DFT results

With HISS+SOC, we obtain for a (100) slab of SnAg2 (space group No. 139) (5.5 Å thin film) a theoretical energy band gap of 0.00 eV.

With r2SCAN, we obtain for the point defect Au_Ti (q = 0) in Au3Pd4Ti (space group No. 139) (32-atom host supercell, chemical potentials taken from the elemental phases) an energy of formation of 1.76 eV.

Calculations on Ga2Si2O7 (space group No. 14) with r²SCAN+D3(BJ) (remark: doubtful) yield a hole eff. mass (directional harmonic avg.) of 4.794 m0.

Calculations on the point defect Bi_Pb in Pb2Tl2Se3 (space group No. 2) (sublattice concentration 1/8) with PBEsol yield an energy of substitution of 0.66 eV.

Calculations on a (110) slab of GaCuHfSc (space group No. 216) (9.2 Å thin film) with PBEsol yield an electron work function of 4.08 eV.

With LDA, we obtain for MgSr2P2 (space group No. 36) a CBM effective mass of 0.35 m0.

Calculations on a (100) slab of RhZrMg (space group No. 129) (6.5 Å thin film) with HSE12s yield an electron work function of 3.32 eV.

With r²SCAN+D3(BJ), we obtain for ordered In0.2Ga0.6Al0.2P0.6As0.4 (space group No. 21) a CBM effective mass of 0.12 m0.